Calculated properties

Formula  Symmetry  System  Method  Distance of the arsenic atom from its nominal lattice position [Å]
β-Ga2O3  C2/m  As on O's site, threefold (two tetrahedral Ga neighbors) O site, charge +1  r2SCAN meta-GGA  0.45
BN  F-43m  As on B's site, charge +1, 1 unpaired electron  r2SCAN meta-GGA  0.20
4H-silicon carbide  P63mc, no. 186  As_Si defect, 4H polytype, quasi-cubic (k) Si site, charge +1  r2SCAN meta-GGA  0.01